First-principles data

Compound	System	Method	Remark	Result
amorphous SiO2 surface bearing 4.1 OH groups per nm²	reaction O-H* + Si2Cl6 → O-Si(SiCl3)Cl2* + HCl, 1.45 nm² supercell, gas pressure 10 Pa	transition-state theory on HSE06-D3(BJ)//r2SCAN+rVV10	r2SCAN+rVV10 missed its lab check on sticking probabilities; one patch of a glass that a learned potential made; the saddle may be that of another motion; the slab has a lower form	log10 of the net rate per site in s⁻¹ at 150 °C, ignoring competing reactions -1.8; log10 of the net rate per site in s⁻¹ at 250 °C, ignoring competing reactions -1.8; log10 of the net rate per site in s⁻¹ at 350 °C, ignoring competing reactions -1.8; log10 of the net rate per site in s⁻¹ at 450 °C, ignoring competing reactions -1.7
a-Si3N4 slab terminated by NH2 (4.3 nm⁻²) and NH (4.3 nm⁻²)	reaction N-H* + SiMe2(C2H4CF3)(NMe2) → N-SiMe2(C2H4CF3)* + HNMe2 (SiMe2(C2H4CF3)(NMe2) = (dimethylamino)dimethyl(3,3,3-trifluoropropyl)silane), 1.16 nm² supercell, gas pressure 10 Pa	transition-state theory on ωB97M-V//r2SCAN+rVV10	r2SCAN+rVV10 missed its lab check on sticking probabilities; its edge-sharing tetrahedra may be unusually reactive; one patch of a glass that a learned potential made; the slab has a lower form	log10 of the net rate per site in s⁻¹ at 150 °C, ignoring competing reactions -10.1; log10 of the net rate per site in s⁻¹ at 250 °C, ignoring competing reactions -8.9; log10 of the net rate per site in s⁻¹ at 350 °C, ignoring competing reactions -8.1; log10 of the net rate per site in s⁻¹ at 450 °C, ignoring competing reactions -7.5
amorphous Al2O3 with 7.2 OH per nm², carrying the product of O-H* + Ru(PhEt)(Et-chd) → O-Ru(PhEt)(Et-chd·H)*	reaction Ru(PhEt)(Et-chd·H)* + H2 → RuH(PhEt)(Et-chd·H)* + H* (with that H on an atom that held the fragment), 1.11 nm² cell, gas at 10 Pa	transition-state theory on r2SCAN+rVV10	not checked against measurements; a by-product's leaving isn't counted; a lower path may exist; a product has no bond to the surface, and might desorb; one patch of a glass that a learned potential made; other bonds change too; the adsorbed and transition states count from slightly different forms of the surface; the product can fall back, so it assumes a further step that takes 1 s; the reference surface relaxed to a lower form; the slab has a lower form; the surface rearranged as it relaxed; with estimated vibrations	log10 of the net rate per site in s⁻¹ at 150 °C, ignoring competing reactions -6.0; log10 of the net rate per site in s⁻¹ at 250 °C, ignoring competing reactions -4.1; log10 of the net rate per site in s⁻¹ at 350 °C, ignoring competing reactions -2.9; log10 of the net rate per site in s⁻¹ at 450 °C, ignoring competing reactions -2.5
clean Ru(0001)	reaction Hf(OtBu)4 → Hf(OtBu)3* + OtBu* (Hf(OtBu)4 = tetrakis(tert-butoxo)hafnium) at a full inhibitor layer of aniline (bound by aniline → C6H6N* + ½ H2; 1.9 per nm²), 1.57 nm² supercell, gas pressure 10 Pa	transition-state theory on rev-vdW-DF2//r2SCAN+rVV10	not checked against measurements; the product can fall back, so it assumes a further step that takes 1 s; with estimated vibrations	log10 of the net rate per site in s⁻¹ at 150 °C, ignoring competing reactions -10.7; log10 of the net rate per site in s⁻¹ at 250 °C, ignoring competing reactions -12.0; log10 of the net rate per site in s⁻¹ at 350 °C, ignoring competing reactions -12.9